DFT results

Compound, Space group, Theory, Modulus of rigidity [GPa], E [GPa]
dysprosium pyrogermanate, "Fd-3m, #227", r2SCAN meta-GGA, 126, 318